Computed values

compound  system  theory  remark  result
reaction Ru(acac)3* → Ru(CH3C(O)CC(CH3)O)(acac)2* + H* on Al-terminated RuAl(100) precovered with 2.5 CH3 per nm²  1.61 nm² cell, acac: acetylacetonate  optB88-vdW//rev-vdW-DF2  the same calculation in rev-vdW-DF2 missed its lab check on clean surfaces' barriers; any barrier to entering the layer is left out  apparent activation energy relative to the gas-phase reactant -1.91 eV
the reaction Ru(C6H6)(tmm)* → Ru(tmm)* + C6H6* on Ru(0001) precovered with 7.5 CO per nm²  1.59 nm² cell, tmm: trimethylenemethane  RPBE//rev-vdW-DF2  any barrier to entering the layer is left out; DFT didn't follow the whole path  apparent activation energy relative to the gas-phase reactant 2.23 eV
the reaction Al(CH3CH(CH2)CH3)2(Cp)* → Al(CH3CH(CH2)CH3)2* + (Cp)* on Al/Cu-terminated η2-CuAl(001) (axes b < c < a)  -  RPBE//rev-vdW-DF2  the top lies below the separated reactants or products  apparent activation energy relative to the gas-phase reactant 0.44 eV
IrCl(CO)3* dissociation into IrCl(CO)2* and CO* on Cl-precovered Ir(111) (6.8 Cl/nm²)  1.03 nm² cell  RPBE//rev-vdW-DF2  the layer rearranges into a higher form than its reference, and a lower one may exist  apparent activation energy relative to the gas-phase reactant 1.15 eV; ΔE_TS relative to the clean surface (gas-phase reference for both) 2.69 eV
*MoO2Cl2 → *MoOCl2 + *O on C2H5*-precovered Mo(110), 3.6 C2H5* nm⁻²  1.12 nm² cell  RPBE//rev-vdW-DF2  the layer rearranges into a higher form than its reference, and a lower one may exist; the top lies below the separated reactants or products  apparent activation energy relative to the gas-phase reactant -2.35 eV; ΔE_TS relative to the clean surface (gas-phase reference for both) 0.45 eV
reaction Rh(EtCp)(cod)* → Rh(EtCp)* + cod* on Rh(111) precovered with 5.7 CO per nm²  1.57 nm² cell, cod: 1,5-cyclooctadiene  r2SCAN+rVV10//rev-vdW-DF2  the same calculation in rev-vdW-DF2 missed its lab check on clean surfaces' barriers; the barrier may be too high, as the path starts above the reactants' lowest state; any barrier to entering the layer is left out; DFT didn't follow the whole path; the slab's lower magnetic state isn't used  apparent activation energy relative to the gas-phase reactant -1.08 eV
surface step Al(C2H5)3(ads) → Al(C2H5)2(ads) + C2H5(ads) on Al/Rh-terminated RhAl(110) with a preadsorbed C2H5 coverage of 4.0 nm⁻²  1.01 nm² cell  r2SCAN+rVV10//rev-vdW-DF2  the same calculation in rev-vdW-DF2 missed its lab check on clean surfaces' barriers; the barrier may be too high, as the path starts above the reactants' lowest state; the layer rearranges into a higher form than its reference, and a lower one may exist; the saddle is mainly another motion than the bond's breaking  apparent activation energy relative to the gas-phase reactant -0.76 eV; ΔE_TS relative to the clean surface (gas-phase reference for both) 1.08 eV
reaction Cu(P(CH3)3)(Cp)* → Cu(cyclo[CCHCHCHCH])(P(CH3)3)* + H* on Al-terminated θ-CuAl2(001) precovered with 21.9 Cu per nm²  1.83 nm² cell  optB88-vdW//rev-vdW-DF2  the same calculation in rev-vdW-DF2 missed its lab check on clean surfaces' barriers; the layer has a lower arrangement that the search missed; the surface itself rearranges; the layer is metastable  apparent activation energy relative to the gas-phase reactant -1.33 eV; ΔE_TS relative to the clean surface (gas-phase reference for both) -0.49 eV
reaction Sc(Me-amd)3* → Sc(CH3NC(CH3)NCH2)(Me-amd)2* + H* on Al/Sc-terminated Al3Sc(111) precovered with 2.5 CH3CH(CH2)CH3 per nm²  2.03 nm² cell, Me-amd: N,N'-dimethylacetamidinate  RPBE//rev-vdW-DF2  -  apparent activation energy relative to the gas-phase reactant 3.59 eV; ΔE_TS relative to the clean surface (gas-phase reference for both) 2.18 eV
reaction Ti(N(CH3)2)3(Cp)* → Ti(cyclo[CCHCHCHCH])(N(CH3)2)3* + H* on Si-terminated C54-TiSi2(111)  -  RPBE//rev-vdW-DF2  -  apparent activation energy relative to the gas-phase reactant 1.83 eV
reaction Si2H6* → 2 SiH3* on Si-terminated tetragonal WSi2(112) precovered with 9.6 CO per nm²  1.24 nm² cell  RPBE//rev-vdW-DF2  the layer has a lower arrangement that the search missed; the saddle has no imaginary mode on a rigid slab; the surface itself rearranges; counts from the reactant's rearranged layer; the top may be too high, as its layer is in a higher form than the reactant's; the search may have missed a lower arrangement of the layer; may include a further rebuilding of the surface; the layer is metastable; DFT didn't follow the whole path  apparent activation energy relative to the gas-phase reactant 2.75 eV; ΔE_TS relative to the clean surface (gas-phase reference for both) 1.81 eV
reaction SiH3N(CH3)2* → N(CH3)2* + SiH3* on Co/Si-terminated CoSi(100) precovered with 3.4 N(CH3)2 per nm²  1.17 nm² cell  rev-vdW-DF2  this method missed its lab check on clean surfaces' barriers; the barrier may be too high, as the path starts above the reactants' lowest state  apparent activation energy relative to the gas-phase reactant 0.29 eV; ΔE_TS relative to the clean surface (gas-phase reference for both) 1.32 eV
reaction Co(iPr-amd)2* → Co(iPr-amd)* + iPr-amd* on Si-terminated CoSi2(111) precovered with 4.0 CH3 per nm²  1.49 nm² cell, iPr-amd: N,N'-diisopropylacetamidinate  RPBE//rev-vdW-DF2  the surface itself rearranges; the program warned about an electronic state; a lower path may have been missed; DFT didn't follow the whole path; may be bound too weakly, as this method favours another spin  apparent activation energy relative to the gas-phase reactant 4.87 eV
MoF6(ads) → MoF5(ads) + F(ads) on Mo3Si(110) (Si termination, I precoverage 5.2 nm⁻²)  1.35 nm² cell  optB88-vdW//rev-vdW-DF2  the same calculation in rev-vdW-DF2 missed its lab check on clean surfaces' barriers; any barrier to entering the layer is left out  apparent activation energy relative to the gas-phase reactant -1.46 eV
AlI3(ads) → AlI2(ads) + I(ads) on Al3Ta(110) (Al termination, Br precoverage 7.2 nm⁻²)  1.4 nm² cell  rev-vdW-DF2  this method missed its lab check on clean surfaces' barriers; the layer has a lower arrangement that the search missed; the surface itself rearranges; counts from the reactant's rearranged layer; may include a further rebuilding of the surface; any barrier to entering the layer is left out  apparent activation energy relative to the gas-phase reactant -0.44 eV
the reaction Si3H8* → SiH3SiH2SiH2* + H* on Si-terminated IrSi(011) (axes b < a < c) precovered with 2.5 CH2CHCH2 per nm²  1.57 nm² cell  RPBE//rev-vdW-DF2  the saddle has no imaginary mode on a rigid slab; the layer rearranges into a higher form than its reference, and a lower one may exist; any barrier to entering the layer is left out; the saddle is mainly another motion than the bond's breaking  apparent activation energy relative to the gas-phase reactant 1.18 eV
HBr(ad) → Br(ad) + H(ad) on the Si-terminated tetragonal MoSi2(112) slab pre-dosed with 6.5 Br per nm²  1.24 nm² cell  rev-vdW-DF2  this method missed its lab check on clean surfaces' barriers; the layer has a lower arrangement that the search missed; the surface itself rearranges  apparent activation energy relative to the gas-phase reactant 0.13 eV; ΔE_TS relative to the clean surface (gas-phase reference for both) 0.39 eV
the reaction AlCl3* → AlCl2* + Cl* on Al/Co-terminated CoAl(110) precovered with 6.6 Cl per nm²  0.91 nm² cell  rev-vdW-DF2  this method missed its lab check on clean surfaces' barriers; the saddle has no imaginary mode on a rigid slab; the layer rearranges into a higher form than its reference, and a lower one may exist; any barrier to entering the layer is left out  apparent activation energy relative to the gas-phase reactant -0.26 eV
bond scission RuCl2(CO)3* → RuCl(CO)3* + Cl* on Ru/Si-terminated CsCl-structure RuSi(110) bearing 6.2 coadsorbed CH3 per nm²  0.97 nm² cell  rev-vdW-DF2  this method missed its lab check on clean surfaces' barriers; the barrier may be too high, as the path starts above the reactants' lowest state; the saddle has no imaginary mode on a rigid slab; the surface itself rearranges; the layer rearranges into a higher form than its reference, and a lower one may exist  apparent activation energy relative to the gas-phase reactant -0.75 eV; ΔE_TS relative to the clean surface (gas-phase reference for both) 2.12 eV
reaction NiCp(NO)* → Ni(cyclo[CCHCHCHCH])(NO)* + H* on Ni-terminated δ-Ni2Si(100) (axes b < a < c) precovered with 2.9 N(CH3)2 per nm²  1.05 nm² cell  r2SCAN+rVV10//rev-vdW-DF2  the same calculation in rev-vdW-DF2 missed its lab check on clean surfaces' barriers; the surface itself rearranges  apparent activation energy relative to the gas-phase reactant -1.42 eV; ΔE_TS relative to the clean surface (gas-phase reference for both) 0.80 eV
surface reaction NiCl2(ads) → NiCl(ads) + Cl(ads) on NiAl(110) (Al/Ni termination, Al precoverage 12.8 nm⁻²)  0.94 nm² cell  RPBE//rev-vdW-DF2  -  apparent activation energy relative to the gas-phase reactant -3.13 eV; ΔE_TS relative to the clean surface (gas-phase reference for both) -1.50 eV
SiHCl3* → SiCl3* + H* on the Si-terminated TaSi2(10-12) surface with 7.9 CH3/nm² preadsorbed  1.53 nm² cell  optB88-vdW//rev-vdW-DF2  the same calculation in rev-vdW-DF2 missed its lab check on clean surfaces' barriers; the layer has a lower arrangement that the search missed; the surface itself rearranges; the barrier may be too low, as DFT didn't follow the whole path  apparent activation energy relative to the gas-phase reactant 0.60 eV
Nb(CH3)3Cl2* scission to Nb(CH2)(CH3)2Cl2* + H* on Si-terminated NbSi2 (10-12) precovered by 9.8 H nm⁻²  1.53 nm² cell  optB88-vdW//rev-vdW-DF2  the same calculation in rev-vdW-DF2 missed its lab check on clean surfaces' barriers; the surface itself rearranges; the layer rearranges into a higher form than its reference, and a lower one may exist  apparent activation energy relative to the gas-phase reactant -0.38 eV; ΔE_TS relative to the clean surface (gas-phase reference for both) 0.68 eV
the reaction AlI3* → AlI2* + I* on Al-terminated Al3Ti(110) precovered with 8.6 Br per nm²  1.4 nm² cell  optB88-vdW//rev-vdW-DF2  the same calculation in rev-vdW-DF2 missed its lab check on clean surfaces' barriers; the layer has a lower arrangement that the search missed; the surface itself rearranges; counts from the reactant's rearranged layer; the top may be too high, as its layer is in a higher form than the reactant's; may include a further rebuilding of the surface  apparent activation energy relative to the gas-phase reactant 0.72 eV